DFT results

With HSE06, we obtain for NaBa4B3N6 [Im-3m] a theoretical direct gap E_g^dir of 3.73 eV.
Calculations on antifluorite Na2O with r2SCAN yield a theoretical direct gap E_g^dir of 2.62 eV.
Calculations on LiHgAsO4 [I-4] with HSE06 yield a theoretical direct gap E_g^dir of 3.76 eV and a theoretical band gap including spin-orbit coupling of 3.31 eV.
With HSE06, we obtain for Si2BP [R3m] a theoretical direct gap E_g^dir of 1.42 eV.
With HSE06, we obtain for Ga2SiTe [I-42d] a theoretical direct gap E_g^dir of 1.59 eV, a density of 4.71 g/cm3 and an energy above the convex hull of competing phases of 28 meV atom⁻¹.
With HSE06, we obtain for BaCaSn [Pnma] a theoretical direct gap E_g^dir of 0.69 eV, a density of 4.28 g/cm3 and an energy above the convex hull of competing phases of -60 meV atom⁻¹.
Calculations on Cd3Te2S [Imm2] with HSE06 yield a theoretical direct gap E_g^dir of 1.42 eV.
Calculations on Sb4Te3Se3 [Cm] with HSE06 yield a theoretical direct gap E_g^dir of 0.31 eV.
Calculations on Bi14O16(SO2)(SO4)4 [C2] with HSE06 yield a theoretical direct gap E_g^dir of 1.96 eV.
Calculations on CsCoF6 [R-3m] with HSE06 yield a theoretical direct gap E_g^dir of 3.15 eV, a density of 3.39 g/cm3 and an energy above the convex hull of competing phases of 54 meV atom⁻¹.
Calculations on MgBe2Te3 [Cc] with HSE06 yield a theoretical direct gap E_g^dir of 3.13 eV and a theoretical band gap including spin-orbit coupling of 2.50 eV.
With r2SCAN, we obtain for AgMg2GaS4 [I-42m] a theoretical direct gap E_g^dir of 2.72 eV.